Calculated properties

Q: What does optB88-vdW//r2SCAN+rVV10 give for the reaction N-H* + SiMe3(NHSiMe3) → N-SiMe3* + SiMe3(NH2) (SiMe3(NHSiMe3) = hexamethyldisilazane) on a-Si3N4 with an areal density of 4.3 per nm² for NH2 and 4.3 per nm² for NH (in-plane cell area 1.16 nm²) (remark: r2SCAN+rVV10 missed its lab check on barriers; its edge-sharing tetrahedra may be unusually reactive; one patch of a glass that a learned potential made; the slab has a lower form)?
A: The activation barrier (from the adsorbed state) is 1.73 eV and the transition-state energy (relative to the separated reactants) is 0.73 eV.

Task: estimate the rev-vdW-DF2//r2SCAN+rVV10 result for the etch step (*Ge)(*GeCl)(*Si)SiCl → the surface without it + SiCl2(g) (SiCl2 leaving, with its neighbour's Cl) on Si0.5Ge0.5(100)-(2×1), with one Cl on each dimer atom (1.22 nm² cell) (remark: r2SCAN+rVV10 missed its lab check on barriers; a lower path may exist; for the first to leave a perfect terrace; one random arrangement of the alloy; the products lie above the transition state; the saddle covers only part of the step).
Answer: activation barrier 2.67 eV

Task: estimate the r2SCAN+rVV10 result for the reaction O-H* + GaMe3 → O-GaMe2* + CH4 (GaMe3 = trimethylgallium) on amorphous HfO2 surface bearing 6.7 OH groups per nm² (in-plane cell area 1.19 nm²) (remark: this method missed its lab check on barriers; one patch of a glass that a learned potential made).
Answer: activation barrier (from the adsorbed state) 0.51 eV and transition-state energy (relative to the separated reactants) -0.65 eV

Task: estimate the HSE06-D3(BJ)//r2SCAN+rVV10 result for the reaction H* + H* → H2(g) (recombinative desorption) at two bonded surface atoms (Ga-H and As-H) on otherwise clean Al0.5Ga0.5As(110) surface (in-plane supercell area 1.36 nm²) (remark: r2SCAN+rVV10 missed its lab check on barriers; a higher saddle may lie on the way; one random arrangement of the alloy).
Answer: activation barrier 1.44 eV and reverse barrier (from the adsorbed products) 1.35 eV

Task: estimate the ωB97M-V//r2SCAN+rVV10 result for the reaction GeCl4 → GeCl3* + Cl* (opening one of the surface's Si-O bonds) on amorphous SiO2 after drying, with exposed, strained Si and a free OH coverage of 1.4 per nm² (in-plane cell area 1.45 nm²) (remark: r2SCAN+rVV10 missed its lab check on barriers; one patch of a glass that a learned potential made; the slab has a lower form).
Answer: activation barrier (from the adsorbed state) 0.58 eV and transition-state energy (relative to the separated reactants) -0.05 eV

Q: What does r2SCAN+rVV10 give for the reaction SiMe3Cl → SiMe3* + Cl* (SiMe3Cl = chlorotrimethylsilane) on bare W(110) (1.13 nm² cell) (remark: this method missed its lab check on barriers)?
A: The activation barrier (from the adsorbed state) is 0.47 eV and the transition-state energy (relative to the separated reactants) is -0.32 eV.

Q: What does r2SCAN+rVV10 give for the reaction benzotriazole → C6H4N3* + H* (by N-H scission) on clean copper (111) surface (in-plane cell area 0.88 nm²) (remark: this method missed its lab check on barriers)?
A: The activation barrier (from the adsorbed state) is 0.79 eV and the transition-state energy (relative to the separated reactants) is -0.33 eV.

Q: What does HSE06-D3(BJ)//r2SCAN+rVV10 with a CCSD(T) cluster correction give for the reaction AsH3(g) + Cl* → AsH2* + HCl(g) (exchange with a surface group; the two bonds swap partners) at a surface Si atom on Cl-covered Si(111) (1.15 nm² cell) (remark: not checked against measurements)?
A: The activation barrier (from the adsorbed state) is 2.61 eV, the transition-state energy (relative to the separated reactants) is 2.43 eV, the reverse barrier (from the adsorbed products) is 2.34 eV and the overall barrier (largest rise from any state to a later one, desorption included) is 2.61 eV.

Q: What does HSE06-D3(BJ)//r2SCAN+rVV10 give for the reaction O-H* + BuCN → O-(BuCN·H)* (BuCN = pentanenitrile) on amorphous Al2O3 surface bearing 7.2 OH groups per nm² (in-plane cell area 1.11 nm²) (remark: r2SCAN+rVV10 missed its lab check on barriers; a higher saddle may lie on the way; one patch of a glass that a learned potential made; the slab has a lower form)?
A: The activation barrier (from the adsorbed state) is 1.43 eV and the transition-state energy (relative to the separated reactants) is 0.25 eV.

Q: What does RPBE//r2SCAN+rVV10 give for the reaction 2 N (adatoms) → N2(g) (desorption of a group V dimer) at two adatoms in neighbouring hollows (bare N and bare N) on clean AlN(0001) with N adatoms (not counting the cost of moving one adatom there from the 2×2 pattern, 1.00 nm² cell) (remark: not checked against measurements; its electronic state is in doubt; the products lie above the transition state; the saddle covers only part of the step)?
A: The activation barrier is 2.99 eV.

Task: estimate the rev-vdW-DF2//r2SCAN+rVV10 result for the reaction Hf(NMe2)4 → C8H23HfN4* + H* (by C-H scission; Hf(NMe2)4 = tetrakis(dimethylamido)hafnium) on bare TiSi2 (C54) (001) (in-plane cell area 1.57 nm²) (remark: r2SCAN+rVV10 missed its lab check on barriers; the slab has a lower form).
Answer: activation barrier (from the adsorbed state) 0.94 eV and transition-state energy (relative to the separated reactants) -2.25 eV

Q: What does r2SCAN+rVV10 give for the reaction phenol → C6H5O* + H* (by C-H scission, on the surface's metal atoms) on clean TiN(100) (in-plane cell area 1.16 nm²) (remark: this method missed its lab check on barriers)?
A: The activation barrier (from the adsorbed state) is 1.47 eV and the transition-state energy (relative to the separated reactants) is 0.35 eV.

Task: estimate the PBE0-D3(BJ) on r2SCAN+rVV10 geometries result for the reaction Ga-O + H2O → Ga-OH + H-O of one molecule with one Ga-O bond in amorphous Ga2O3 (at one 1.89 Å bond picked for a low transition state, with the attacked Ga bonded to 5 O, and the leaving O to 3 Ga at angles of 103° and 118° to the bond) (remark: barely checked against measurements; a learned potential made the glass; other bonds change too; probably about 0.2 eV too low, to judge by coupled cluster on molecules; the search is unsure in glasses with a metal; next to no barrier is left with zero-point energy).
Answer: activation barrier (from the molecule's lowest state beside the bond) 0.01 eV

Q: What does HSE06-D3(BJ)//r2SCAN+rVV10 give for the reaction SiH4(g) → SiH3* + H* (dissociative adsorption; SiH3 goes to the As atom and H to the Ga atom) at two bonded surface atoms (bare Ga and bare As) on bare A face of GaAs(111) reconstructed with 2×2 periodicity (in-plane supercell area 1.66 nm²) (remark: r2SCAN+rVV10 missed its lab check on barriers; a higher saddle may lie on the way)?
A: The activation barrier (from the adsorbed state) is 0.92 eV, the transition-state energy (relative to the separated reactants) is 0.59 eV, the reverse barrier is 0.71 eV and the overall barrier (largest rise from any state to a later one) is 0.92 eV.

Task: estimate the optB88-vdW//r2SCAN+rVV10 result for the reaction O-H* + RuO4 → O-RuO3(OH)* on amorphous TiO2 surface bearing 4.1 OH groups per nm² (in-plane cell area 1.46 nm²) (remark: r2SCAN+rVV10 missed its lab check on barriers; one patch of a glass that a learned potential made).
Answer: activation barrier (from the adsorbed state) 1.20 eV and transition-state energy (relative to the separated reactants) 0.60 eV

Q: What does RPBE//r2SCAN+rVV10 give for the reaction SiH2(g) → SiH2* (addition to dangling bonds; the Si atom bridges the two sites) at two neighbouring atoms of a step's edge (bare C and bare C) on stepped 4H-SiC(0001) surface with bilayer steps, H-terminated except at the reaction site (in-plane supercell area 2.62 nm²) (remark: r2SCAN+rVV10 missed its lab check on barriers; a lower path may exist; a spin crossing wasn't calculated)?
A: The activation barrier (from the adsorbed state) is 0.00 eV and the reverse barrier is 0.47 eV.

Q: What does r2SCAN+rVV10 give for the ligand transfer F* + HCl → Cl* + HF, which hands Cl to a top Sc atom (originally bonded to 5 F) on fivefold site of ScF3(100) (1.62 nm² slab cell) (remark: this method missed its lab check on barriers; a barrierless path may exist; a higher saddle may lie on the way; a lower path may exist; the saddle covers only a later part of the step; the saddle may be that of another motion)?
A: The activation barrier (from the start of the path) is 0.72 eV, the transition-state energy (relative to the separated reactants) is -0.29 eV and the overall barrier (largest rise from any state to a later one, desorption included) is 1.05 eV.

Q: What does rev-vdW-DF2//r2SCAN+rVV10 give for the reaction MoF6 → MoF5* + F* (dissociative adsorption) on adsorbate-free Ru(0001) (in-plane supercell area 1.01 nm²) (remark: r2SCAN+rVV10 missed its lab check on barriers; a barrierless path may exist)?
A: The activation barrier (from the adsorbed state) is 0.05 eV, the transition-state energy (relative to the separated reactants) is -1.45 eV, the reverse barrier is 0.45 eV and the overall barrier (largest rise from any state to a later one) is 0.05 eV.

Q: What does RPBE//r2SCAN+rVV10 give for the reaction Ti(NMe2)4 → C8H23N4Ti* + H* (by C-H scission; Ti(NMe2)4 = tetrakis(dimethylamido)titanium) on bare Co(0001) (0.84 nm² cell) (remark: r2SCAN+rVV10 missed its lab check on barriers; crowded by its periodic images)?
A: The activation barrier (from the adsorbed state) is 0.66 eV and the transition-state energy (relative to the separated reactants) is 2.10 eV.

Task: estimate the HSE06-D3(BJ)//r2SCAN+rVV10 with a ωB97M-V cluster correction result for the reaction AsH3(g) + H* → AsH2* + H2(g) (exchange with a surface group; the two bonds swap partners) at a surface Ge atom on H-covered Ge(111) (1.25 nm² cell) (remark: not checked against measurements).
Answer: activation barrier (from the adsorbed state) 2.15 eV, transition-state energy (relative to the separated reactants) 1.94 eV, reverse barrier (from the adsorbed products) 2.54 eV and overall barrier (largest rise from any state to a later one, desorption included) 2.15 eV